| Compound | Space group | Case | Theory | Remark | Result |
|---|---|---|---|---|---|
| WRh3 | P63/mmc, #194 | - | BEEF-vdW | - | computed E_g 0.00 eV |
| MoPt2Cu | P4/mmm | - | DFT-LDA | - | cell volume per atom 13.8 Å^3/atom |
| CuAlSnSe4 | I-4, #82 | ε_biax = -1% in the (001) plane | PET-OMAD-S (machine-learned potential) | - | cell volume per atom 23.9 Å^3/atom |
| GdIr2Ga2 | I4/mmm | +1% uniaxial strain along [001] | PET-OMat-S (machine-learned potential) | - | cell volume per atom 18.4 Å^3/atom |
| Ti2MoGeSi5 | C2, #5 | - | PET-MAD-S 1.6 (machine-learned potential) | - | B_0 152 GPa |
| NbTi3C4 | Pmmm, #47 | - | vdW-DF2 | - | N(E) within ~0.2 eV of E_F 0.276 states/eV per atom |
| TiPtCu4 | F-43m | - | r2SCAN+rVV10 | - | N(E) within ~0.2 eV of E_F 0.363 states/eV per atom |
| Ba3CaAu | Pm-3m, #221 | - | DFT (PBEsol) | - | unscreened plasma energy averaged over polarisation directions 2.473 eV; mean ρ_0 × λ over crystal directions 33.29 10⁻¹⁶ Ω m²; Hill-averaged Poisson ratio 0.281; longitudinal sound speed in the polycrystalline material 2.669 km s⁻¹; v_t (polycrystal) 1.473 km s⁻¹; Θ_D (elastic) 132.2 K |
| TaAl | P213, #198 | - | rMS-RPBEl | - | cell volume per atom 17.2 Å^3/atom |
| RbAg2YCl6 | R-3, #148 | - | HSE06 hybrid DFT | - | elastic tensor component C33 17.70 GPa; elastic tensor component C44 4.14 GPa; Hill-averaged Poisson ratio 0.346; longitudinal sound speed in the polycrystalline material 2.609 km s⁻¹; v_t (polycrystal) 1.266 km s⁻¹; Θ_D (elastic) 132.7 K |
| NaLiBF5 | C2/c, #15 | - | r2SCAN+D3(BJ) | doubtful: it includes the strain energy of another functional's geometry | E_f -3.13 eV atom⁻¹ |
| TiWCAs | P63mc | - | r2SCAN meta-GGA | - | ρ(300 K) 30.5 micro-ohm cm |